Computed values

| compound | space group | method | remark | energy relative to wurtzite [meV atom⁻¹] |
|---|---|---|---|---|
| GaN | P6_3/mmc | MACE-MPA-0 (machine-learned potential) | - | 555.1 |
| BeS | P4_2/mnm | HSE06 | doubtful: it includes the strain energy of another functional's geometry | 50.55 |
| NiAs-type MgSe | P6_3/mmc | PBEsol | - | -35.57 |
| rock-salt LaN | Fm-3m | r²SCAN | - | -15.97 |